Calculated properties

| Crystal | Symmetry | Method | Result | expt. |
|---|---|---|---|---|
| Ni3Si | Pm-3m | DFT (r2SCAN) | density 8.13 g/cm³; energy above competing phases -16 meV/atom; states at Fermi level 0.51 per eV per atom | density 7.9 g/cm³ (cubic) |
| monoclinic Sb2TeSe2 | C2/m | hybrid DFT (HSE06) | calculated band gap 0.68 eV | - |